First-principles data

MnHgCl₂ (C2/m, monoclinic), ε_biax = +1.6% in the (010) plane
functional: SOGGA11-X
total magnetic moment per atom: 0.0 μ_B/atom

Fe₂CoPtNi₂ (P4mm, tetragonal), -2.4% biaxial strain parallel to (110), zero out-of-plane strain
functional: HISS
remark: doubtful: it relaxed to a cell whose proportions differ from the given one's by over 8%
total magnetic moment per atom: 1.8 μ_B/atom

rhombohedral lanthanum ferrite, ε_biax = -2.4% in the (0001) plane
functional: HSE06 hybrid DFT
total magnetic moment per atom: 1.0 μ_B/atom
experiment: unstrained LaFeO3 (orthorhombic perovskite, Pnma): saturation moment per atom = 0.0088 μB (single crystal, in a saturating field, weak ferromagnetic moment of canted antiferromagnet)

MnZnSi (I4/mmm, tetragonal)
functional: optB86b-vdW
remark: doubtful
total magnetic moment per atom: 0.1 μ_B/atom

NbCoNiAl (F4̄3m, cubic)
functional: optB88-vdW
total magnetic moment per atom: 0.2 μ_B/atom

WMn₂Pt (P4/mmm, tetragonal)
functional: TM
total magnetic moment per atom: 1.0 μ_B/atom

Y₂Ti₃MnAl₄C₂ (Fmmm, orthorhombic)
functional: rMS-RPBEl
remark: not the ground state
total magnetic moment per atom: 0.2 μ_B/atom

HfFeIrAl (F-43m), on the lattice of HfFeIrIn
functional: PBEsol+SOC
total magnetic moment per atom: 0.0 μ_B/atom

Gd₂CN₂O₂ (P3̄m1, trigonal)
functional: DD-RSH-CAM
total magnetic moment per atom: 2.0 μ_B/atom

TiAu2 (I4/mmm), +2.4% biaxial strain in the (100) plane, other dimensions held
functional: DFT (PBEsol)
total magnetic moment per atom: 0.1 μ_B/atom

L12 Pt3Ni (Pm-3m), +4.5% shear strain between [110] and [001]
functional: DFT (PBEsol)
remark: doubtful
total magnetic moment per atom: 0.3 μ_B/atom

CaIrMnSi₂ (I4̄m2, tetragonal)
functional: PBEsol+SOC
total magnetic moment per atom: 0.5 μ_B/atom

CuHg₂As₂O₈ (P1̄, triclinic)
functional: r2SCAN meta-GGA
total magnetic moment per atom: 0.1 μ_B/atom

Co₉NiIr₂ (P6̄2m, hexagonal)
functional: r2SCAN meta-GGA
total magnetic moment per atom: 1.5 μ_B/atom

Ni3Ga (Pm-3m)
functional: DFT (PBEsol)
total magnetic moment per atom: 0.2 μ_B/atom
experiment: Ni3Ga (Pm-3m): saturation moment per atom = 0.122 μB (doped with 1 at.% Fe; printed per Fe atom, magnetization)

Mn2GeSe4 (Cmmm)
functional: TM
remark: not the ground state
total magnetic moment per atom: 0.0 μ_B/atom

MoInO₄ (Cmmm, orthorhombic)
functional: r2SCAN meta-GGA
total magnetic moment per atom: 0.2 μ_B/atom

Sr₂MnSnO₆ (I4/m, tetragonal), ε_biax = -2.4% in the (001) plane
functional: PBEsol+SOC
total magnetic moment per atom: 0.3 μ_B/atom

V₆ZnAu (Pm3̄, cubic)
functional: DFT (PBEsol)
total magnetic moment per atom: 0.2 μ_B/atom

Heusler TiCo₂Ge
functional: SCAN
total magnetic moment per atom: 0.5 μ_B/atom
experiment: saturation moment per atom = 0.5 μB (low temperature compared to Tc, SQUID magnetometry)

CoPt₂ (C2/m, monoclinic)
functional: r2SCAN meta-GGA
total magnetic moment per atom: 0.9 μ_B/atom

FeGa₂Te₄ (P4̄2m, tetragonal), uniaxially strained by -3.6% along [001], zero transverse strain
functional: HSE06 hybrid DFT
remark: not the ground state
total magnetic moment per atom: 0.6 μ_B/atom

MnAl₂ (P4/mmm, tetragonal)
functional: v2-sregTM
total magnetic moment per atom: 0.5 μ_B/atom

Sr₄Mn₄Sn₃Ge (I4mm, tetragonal)
functional: r2SCAN meta-GGA
remark: not the ground state
total magnetic moment per atom: 1.5 μ_B/atom